Calculated properties

SnSrBa (No. 62); r²SCAN; dNN(Ba–Sn) 3.44 Å; dNN(Sr–Sn) 3.48 Å